Simulation summary

Crystal  Space group  System  Functional  Remark  Result
InAg$_{2}$BS$_{4}$  I$\bar{4}$  -  PBEsol  -  c$_{13}$ 68.97 GPa; c$_{33}$ 96.69 GPa; c$_{44}$ 20.43 GPa; Poisson's ratio (Hill) 0.384; polycrystalline P-wave velocity 4.605 km s⁻¹; aggregate shear-wave velocity V$_{S}$ 1.998 km s⁻¹
ZnNa$_{4}$As$_{2}$  R$\bar{3}$m  biaxial ε$_{∥}$ = -2.4%, (0001) plane  HSE06  -  theoretical band gap 1.19 eV
Sn$_{3}$Si$_{7}$  I$\bar{4}$m2  biaxial ε$_{∥}$ = -1%, (001) plane  SevenNet-0 (machine-learned potential)  doubtful: it relaxed to a cell whose proportions differ from the given one's by over 8%  minimum optical phonon frequency ω$_{min}$ at the Γ point (imaginary modes negative) 38.27 cm⁻¹
Au$_{2}$RuAg  I$\bar{4}$m2  -  SevenNet-0 (machine-learned potential)  doubtful: it relaxed to a cell whose proportions differ from the given one's by over 8%  c$_{44}$ 34.12 GPa; Poisson's ratio (Hill) 0.423; polycrystalline P-wave velocity 3.393 km s⁻¹; aggregate shear-wave velocity V$_{S}$ 1.236 km s⁻¹; Debye temperature derived from elastic moduli 161.8 K
SnMg$_{2}$SiN$_{4}$  I$\bar{4}$2m  -  r2SCAN+D3(BJ)  -  electron band mass 0.25 m0
ZnInGaHfN4  Pm  -  PBEsol  -  Voigt–Reuss–Hill shear modulus 56.06 GPa; Young's modulus (Voigt–Reuss–Hill average) 149.7 GPa; Poisson's ratio (Hill) 0.335; polycrystalline P-wave velocity 5.477 km s⁻¹; aggregate shear-wave velocity V$_{S}$ 2.728 km s⁻¹
Cs2Ga2As2O  C2/m  -  SCAN+rVV10  -  mean atomic volume 26.2 Å³/atom
GaSrB$_{2}$O$_{6}$  R$\bar{3}$  biaxial ε$_{∥}$ = -0.5%, (0001) plane  PET-OMat-S (machine-learned potential)  -  elastic strain energy 0.399 meV atom⁻¹; mean in-plane stress σ$_{∥}$ (positive = tensile) -1.083 GPa
Zn2InN  P63/mmc  on the lattice of Mg2InN  rMS-RPBEl  -  density of electronic states g(E) within roughly 0.2 eV on either side of the Fermi level 0.347 states/eV per atom
Zr₃SSeTe₄  P3m1  under biaxial strain of +2% in the (0001) plane  PBEsol  -  density of electronic states g(E) within roughly 0.2 eV on either side of the Fermi level 0.168 states/eV per atom
CsK$_{2}$OI  P4/mmm  -  HSE06  -  theoretical band gap 1.63 eV
BeCd$_{4}$S$_{4}$Se  R3m  -  PBEsol  -  orientationally averaged effective hole mass (harmonic average) 0.341 m0; Voigt–Reuss–Hill shear modulus 15.46 GPa; Young's modulus (Voigt–Reuss–Hill average) 42.79 GPa; c$_{11}$ 76.48 GPa; c$_{12}$ 51.24 GPa
InScY$_{2}$N$_{4}$  I4/mmm  -  HSE06  -  theoretical smallest direct gap 1.589 eV
RuTi$_{2}$Si$_{2}$  C2/m  -  optB88-vdW  doubtful: the average over energy may be far from the value at the Fermi level itself, and can even change the other way  density of electronic states g(E) within roughly 0.4 eV on either side of the Fermi level 0.761 states/eV per atom
TaWRu4Pt2  C2/m  -  LDA  -  density of electronic states g(E) within roughly 0.2 eV on either side of the Fermi level 0.741 states/eV per atom
Cs$_{3}$F$_{2}$I  P$\bar{3}$m1  -  PBEsol  -  minimum optical phonon frequency ω$_{min}$ at the Γ point (imaginary modes negative) 35.68 cm⁻¹; direction-averaged optical dielectric constant 2.808; orientationally averaged refractive index in the long-wavelength limit 1.676; extraordinary minus ordinary refractive index 0.006